{"formula": "ZrAuCu4", "sg": "F-43m, cubic", "xc": "HSE06", "D(E) averaged from about 0.4 eV below to about 0.4 eV above EF [states/eV per atom]": 0.348}